Ga2TeSe, sheet by r²SCAN (remark: doubtful) => conduction band minimum below the vacuum level 3.54 eV
monoclinic K$_2$Sb$_4$S$_7$ [C2/c, No. 15], Sb$_{\mathrm{K}}^{×}$ defect, pure-element reservoirs, 26-atom supercell by GGA-PBEsol (remark: doubtful) => ΔE$_f$ 2.87 eV
Bi4AsTeSe3Br [Cm] by DFT-LDA (remark: doubtful: it includes the strain energy of another functional's geometry) => ΔH$_{mix}$ relative to Bi$_4$AsTe$_4$Br (C2/m) and Bi$_4$AsSe$_4$Br (C2/m) 5.277 meV atom⁻¹
CdZn3Se3Te [Cm], Sb substituting for Zn (site 1 of 3), 8.33% Sb by GGA-PBEsol => unit cell dimension a 15.75 angstrom, unit-cell edge length b 4.116 angstrom, length of lattice vector c 7.168 angstrom, mean distance between the dopant and its 4 nearest neighbours 2.831 angstrom, relative change in mean atomic volume 1.414 %
W2Te3S, sheet by revPBE (remark: doubtful) => ionization potential 4.39 eV
Ta2WPtSi4 [Pm] by revPBE => density of states within about 0.4 eV of the Fermi energy 0.548 states/eV per atom
tetragonal PbSn$_4$Se$_5$(100) [I4/mmm, No. 139], film 4.3 angstroms in thickness by DFT-LDA => conduction band minimum below the vacuum level 3.89 eV
HfNi2Sb [P63/mmc] by GGA-PBE => volume 15.9 Å^3/atom
rhombohedral Zr$_2$PtNiSn$_2$ [R3m, No. 160], V$_{\mathrm{Sn}}^{×}$ defect (10-fold site), 24-atom supercell by GGA-PBEsol => avg. 1NN radial relaxation around the defect (+ outward, − inward) 0.008 angstrom, displacement d$_{max}$ of the most displaced host atom 0.092 angstrom
tetragonal MnCoAl$_2$ [P4/mmm, No. 123] by GGA-PBEsol => density of states within about 0.2 eV of the Fermi energy 0.470 states/eV per atom, mean carrier speed at the Fermi energy 3.617 10⁵ m/s, DOS spin polarization near E$_F$ -2.74 %, largest local magnetic moment (spin contribution) 2.070 Bohr magnetons
trigonal ordered MoS$_{1.25}$Te$_{0.75}$ [P3m1, No. 156], Se$_{\mathrm{S}}$ defect (site 1 of 5), 1 out of 20 by r²SCAN+D3(BJ) => calculated HOMO-LUMO energy gap ΔE$_{HL}$ 0.000 eV
tetragonal MoGeSi [I4mm, No. 107] by GGA-PBE => formation enthalpy -0.29 eV atom⁻¹
hexagonal ordered Ta$_{0.25}$Nb$_{0.75}$N [P-6m2, No. 187], V$_{\mathrm{Nb}}^{×}$ defect (site 2 of 2), pure-element reservoirs, 32-atom supercell by PET-OMAD-S (machine-learned potential) => ΔE$_f$ 1.65 eV
PbSiCTe [R3m] by rVV10 => formation enthalpy 0.61 eV atom⁻¹
anatase hafnium(IV) oxide [I4$_1$/amd, No. 141], Nb$_{\mathrm{Hf}}$ defect, (001)-oriented, in-plane biaxial strain of -0.5%, 1 of 10 sites doped by TPSS (remark: doubtful: it includes the strain energy of another functional's geometry) => substitutional energy 3.78 eV
3R-silver gallate(11-20), film 7.5 angstroms in thickness by HSE06@PBE => conduction band minimum below the vacuum level 4.27 eV